First-principles data

Within DFT (r2SCAN), the sodium niobium oxide Na₃NbO₄ [#13] is found to have an energy above hull of 8 meV/atom, a cohesive energy of 5.06 eV/atom and a density of 3.90 g/cm³. In experiments on Na3NbO4 (cubic), the density is 3.83 g/cm³. Within DFT (r2SCAN), TlPb2SbO6 [C2/c] is found to have a volume of 14.3 Å³/atom. Within hybrid DFT (HSE06), Rb₂Sn₂SbP [#156] is found to have a calculated band gap of 0.62 eV. the lanthanum manganese titanium oxide La₄Mn₃TiO₁₂ [#2] was studied in hybrid DFT (HSE06), where its sizes of the largest moments within atomic spheres (Mn) equals 4.12 μB. Within r²SCAN+rVV10, Ba₂As₂Se₅ [#9] is found to have a states at the Fermi level per eV per atom of its element (Ba 5d) of 0.028, a states at the Fermi level per eV per atom of its element (As 4s) of 0.020, a states at the Fermi level per eV per atom of its element (As 4p) of 0.58 and a states at the Fermi level per eV per atom of its element (Se 4p) of 0.14. KNaAmTaO₅ [#129] was studied in r²SCAN shifted to the HSE06 gap, where its refractive index at 589 nm (across c) equals 1.84 and its refractive index at 589 nm (along c) equals 1.82. Within DFT (r2SCAN), the Mn-Cu-Au compound MnCuAu₁₄ [#38] is found to have a volume of 17.1 Å³/atom. the Cu-Zn-Ga compound Cu₄Zn₃Ga₂ [#166] was studied in DFT (r2SCAN), where its absorption of a small sphere in water (400 to 700 nm) equals 17 μm²/μm³ and its absorption of a small sphere in water (700 to 1350 nm) equals 2.9 μm²/μm³. the bismuth titanium oxide Bi₂Ti₂O₇ [#46] was studied in hybrid DFT (HSE06), where its calculated band gap equals 3.75 eV. Experiment gives Bi2Ti2O7 (Fd-3m) a band gap of 3.0 eV. Within DFT (r2SCAN), Nb3CuN [Cmcm] is found to have a formation energy of -0.59 eV/atom. Within DFT (r2SCAN), the Mg-Ni-Sn compound Mg₄Ni₃Sn₈ [#115] is found to have a states at Fermi level with spin-orbit coupling of 0.48 per eV per atom. Within r²SCAN+U, the lead gallium neptunium chloride PbGaNpCl₆ [#163] is found to have a formation energy of -1.65 eV/atom.